Compound	Space group	System	Method	Result
monoclinic Cu2ZnSnTe3S	Cm, No. 8	-	r²SCAN+rVV10	visible light transmittance of a film 10 nm thick 54 %; negative of the ratio of the real to the imaginary part of the permittivity at 633 nm 0.00; reflectivity at 633 nm 29 %; reflectance difference between polarizations at 633 nm 2 points; mean interband contribution to Im ε between 800 and 2500 nm 5.9; mean absorption cross section per unit volume of a small sphere in water at wavelengths from 700 to 1350 nm 4.0 μm² per μm³
orthorhombic Ba2Lu2O5	Ima2, No. 46	-	r2SCAN meta-GGA	a-axis lattice thermal conductivity at 300 K (r2SCAN, phonon BTE) 2.43 W/(m·K); lattice thermal cond. κ_latt ∥ b (T = 300 K, r2SCAN, Boltzmann eq.) 2.55 W/(m·K); c-axis lattice thermal conductivity at 300 K from the Boltzmann transport equation with r2SCAN 2.65 W/(m·K); Λ at κ_cum/κL = 0.5 (r2SCAN phonon BTE, 300 K) 45.7 nm; directionally averaged lattice thermal conductivity κl at 300 K for a monoisotopic composition (Peierls–Boltzmann equation, r2SCAN) 2.54 W/(m·K); four-phonon (4ph) share of scattering among the phonons responsible for heat transport at 300 K from the Peierls–Boltzmann equation in r2SCAN 9.5 %
trirutile CoSb2O6	-	-	r²SCAN+U	G 98 GPa; E 254 GPa
LaAu2Al3	C2/m	(20-1) surface	r2SCAN meta-GGA	work function 3.8 eV
spinel LiCrGeO4	Imma, No. 74	temperature: 300	Boltzmann equation in the hybrid HSE06	HSE06 mean relative line width of the phonon modes at 300 K from the Peierls-Boltzmann equation 0.80 %; coherence fraction κC/κL at 300 K (HSE06, BTE) 1.00 %
DyRh2Si2	P4/nmm	-	r2SCAN meta-GGA	G 59 GPa; E 159 GPa
MnP-type MoAs	-	-	linear response in r²SCAN	electron-phonon coupling constant λ 0.49
Ca3Fe3SbSi2O14	P321	-	r²SCAN+U+rVV10	formation enthalpy -2.6 eV atom⁻¹